bare monoclinic HfO2(001), surface O atom (bonded to 3 Hf; 2.7 Å below the adsorbate-free surface's top heavy atom) beside intact adsorbed SiMe3(NMe2), coverage 0.95 per nm²
functional: PBEsol ΔSCF on r2SCAN+rVV10 geometries
remark: its lab check passed, but had no case like this; the surface is metastable, as it has a lower form; a bond of the surface opens
O 1s core-level binding energy (CLBE, from the surface's pre-adsorption vacuum level, aligned to one measured peak): 535.85 eV
ΔEB(O 1s) relative to the substrate line: -0.33 eV

α-cristobalite SiO2(101) surface with 4.9 single silanol groups per nm², surface O atom (bonded to Si, and to Y of the adsorbate; 0.2 Å below the adsorbate-free surface's top heavy atom) beside the adsorbed product of the step O-Y(MeCp)2* + O3 → O-Y(MeCp)(MeCpO3)* (earlier: Y(MeCp)3 binds at O-H and loses MeCp as MeCpH), 0.61 nm⁻² coverage
functional: r2SCAN ΔSCF on r2SCAN+rVV10 geometries
remark: its lab check passed, but had no case like this; the product may have lower forms
O 1s core-level binding energy (CLBE, from the surface's pre-adsorption vacuum level, aligned to one measured peak): 535.93 eV
ΔEB(O 1s) relative to the substrate line: -2.04 eV
initial-state contribution to the O 1s core-level shift relative to the substrate peak: -1.33 eV
relaxation contribution to the O 1s chemical shift with respect to the substrate peak: -0.71 eV